First-principles data

zircon (ZrSiO4), interstitial molybdenum atom (Mo_i)
functional: DD-RSH-CAM
nearest-neighbour distance dNN of Mo (neighbour: O), charge +6: 1.69 Å
nearest-neighbour distance dNN of Mo (neighbour: O), charge +5: 1.70 Å
nearest-neighbour distance dNN of Mo (neighbour: O), charge +4: 1.81 Å
nearest-neighbour distance dNN of Mo (neighbour: O), charge +3: 2.01 Å
nearest-neighbour distance dNN of Mo (neighbour: O), charge +2: 2.07 Å
nearest-neighbour distance dNN of Mo (neighbour: O), charge +1: 2.12 Å